We ran r2SCAN on CaMg3Rh4 (space group P4/mmm) and found that its Mg–Rh nearest-neighbor distance is 2.69 Å and its Ca–Rh nearest-neighbor distance is 2.80 Å.

When Ni3Pt2B2 (space group C2/m) is calculated with r2SCAN, the Ni–B nearest-neighbor distance is 2.00 Å and the Pt–B nearest-neighbor distance is 2.22 Å.

When LiSr2Pb2 (space group C2/m) is calculated with r2SCAN, the Li–Pb nearest-neighbor distance is 2.87 Å, the Li–Sr nearest-neighbor distance is 3.46 Å and the Sr–Pb nearest-neighbor distance is 3.48 Å.

We ran r2SCAN on La8RuZn2 (space group C2/m) and found that its La–Ru nearest-neighbor distance is 2.70 Å and its La–Zn nearest-neighbor distance is 3.10 Å.

When Li3CuV4O12 (space group C2) is calculated with r2SCAN, the V–O nearest-neighbor distance is 1.65 Å, the Cu–O nearest-neighbor distance is 1.93 Å and the Li–O nearest-neighbor distance is 1.97 Å.

When C8H18BBr2NO2 (space group P-1) is calculated with r²SCAN+rVV10, the C–H nearest-neighbor distance is 1.08 Å, the C–O nearest-neighbor distance is 1.22 Å, the C–N nearest-neighbor distance is 1.49 Å, the B–N nearest-neighbor distance is 1.60 Å and the B–Br nearest-neighbor distance is 2.04 Å.

When TiTaIn2 (space group P4/mmm) is calculated with r2SCAN, the smallest indium–indium separation d_min is 2.95 Å, the smallest tantalum–tantalum separation d_min is 2.95 Å and the smallest titanium–titanium separation d_min is 2.95 Å.

We ran r²SCAN+rVV10 on Tl2CdSiS4 (space group I-42m) and found that its Si–S nearest-neighbor distance is 2.15 Å, its Cd–S nearest-neighbor distance is 2.57 Å and its Tl–S nearest-neighbor distance is 3.20 Å.

We ran r²SCAN+rVV10 on TaCu3Po4 (space group P-43m) and found that its Cu–Po nearest-neighbor distance is 2.66 Å and its Ta–Po nearest-neighbor distance is 2.75 Å.

When ScMgAl (space group P63/mmc) is calculated with r2SCAN, the Mg–Al nearest-neighbor distance is 2.72 Å and the Sc–Mg nearest-neighbor distance is 3.16 Å.

When lanthanum phosphate (space group Pnma) is calculated with r2SCAN, the P–O nearest-neighbor distance is 1.53 Å and the La–O nearest-neighbor distance is 2.45 Å.

We ran r2SCAN on Zr2Al3Si2 (space group C2/m) and found that its smallest silicon–silicon separation d_min is 2.34 Å, its Al–Si nearest-neighbor distance is 2.53 Å and its Zr–Si nearest-neighbor distance is 2.71 Å.

We ran r2SCAN on HfFeAs (space group P4/nmm) and found that its Fe–As nearest-neighbor distance is 2.52 Å and its Hf–As nearest-neighbor distance is 2.72 Å.

We ran r²SCAN+rVV10 on K2SrNpTe4 (space group P2/m) and found that its Np–Te nearest-neighbor distance is 3.04 Å, its Sr–Te nearest-neighbor distance is 3.28 Å and its K–Te nearest-neighbor distance is 3.43 Å.

When Ta3InB2 (space group P63/mmc) is calculated with r2SCAN, the Ta–B nearest-neighbor distance is 2.20 Å and the Ta–In nearest-neighbor distance is 3.03 Å.

When Ca2Fe2O5 (space group Fmmm) is calculated with r²SCAN+U, the Fe–O nearest-neighbor distance is 1.84 Å and the Ca–O nearest-neighbor distance is 2.28 Å.